Simulation summary

r²SCAN gives GeHf5N8 (space group No. 6) (remark: doubtful) a mean electron mass of 0.45 electron masses. AM05 gives PbFCl-type CaFCl a mean electron mass of 0.78 electron masses. PBE+D3(BJ) gives ZrHfSe4 (space group No. 164) (under biaxial strain of +2.25% in the (0001) plane, other dimensions fixed) (remark: doubtful: the gap is so narrow that the bands may be inverted) a mean electron mass of 0.51 electron masses. PBEsol gives Ge2COS (space group Cc) (-1.5% biaxial strain in the (001) plane) a mean electron mass of 0.37 electron masses. PBEsol+D3 predicts that 2H-SnS2 (space group P-3m1) (-0.8% biaxial strain in the (0001) plane) has a mean electron mass of 0.35 electron masses. PBE gives AlGaN2 (space group No. 160) (under biaxial strain of +3% in the (0001) plane, other dimensions fixed) a mean electron mass of 0.19 electron masses. PBEsol gives In2GeSiO7 (space group Cm) a mean electron mass of 0.29 electron masses. PBE+SOC gives tetragonal tungsten trioxide (space group No. 129) (remark: doubtful) a mean electron mass of 0.25 electron masses. Measurements on WO3 (P21/c) find an electron mass of 0.9 m_e (298 K, approximate value). rev-vdW-DF2 predicts that lead hafnate (space group No. 99) has a mean electron mass of 0.31 electron masses. mBJ predicts that AlScYN3 (space group No. 156) has a mean electron mass of 0.39 electron masses. r2SCAN+rVV10 predicts that MoSnS4 (space group No. 187) (remark: doubtful: the gap is so narrow that the bands may be inverted) has a mean electron mass of 0.56 electron masses. PBE predicts that CBTSe (space group No. 40) (under biaxial strain of -3% in the (001) plane, other dimensions fixed) has a mean electron mass of 0.13 electron masses. WC gives AlLu2ScO6 (space group No. 146) a mean electron mass of 0.60 electron masses. vdW-DF-cx gives titanium dioxide-II (space group No. 60) (remark: doubtful) a mean electron mass of 1.94 electron masses. Experimentally, TiO2 (anatase, I41/amd) has an electron mass of 1 m_e (smallest effective mass, slightly oxygen-deficient). LDA predicts that a two-dimensional crystal of lead tetrafluoride has a mean electron mass of 1.07 electron masses. PBE+D4 gives In5P4As (space group No. 119) (biaxially strained by -0.75% in the (001) plane) a mean electron mass of 0.03 electron masses. PBEsol gives Mg3Zn5O8 (space group Pm) a mean electron mass of 0.24 electron masses. r²SCAN gives K2TaNbO6 (space group P4mm) (-1% biaxial strain in the (001) plane) (remark: doubtful) a mean electron mass of 0.44 electron masses. PBE+D4 predicts that zabuyelite (lithium carbonate) has a mean electron mass of 2.12 electron masses. PBE gives vacancy-ordered double perovskite rubidium hexabromoplatinate (space group No. 225) (lattice parameters set to K2PtBr6 values) a mean electron mass of 0.51 electron masses. rev-vdW-DF2 gives Al3B5N8 (space group No. 25) (under 1 GPa) a mean electron mass of 0.70 electron masses. PBEsol predicts that a two-dimensional crystal of chromium oxybromide has a mean electron mass of 0.85 electron masses. PBEsol gives Mn5S4Se (space group No. 160) (lattice parameters set to Cd5S4Se values) (remark: doubtful: the gap is so narrow that the bands may be inverted) a mean electron mass of 2.26 electron masses. rSCAN predicts that BaPbZr2O6 (space group Pmm2) (+1.5% biaxial strain in the (001) plane) (remark: doubtful) has a mean electron mass of 0.72 electron masses.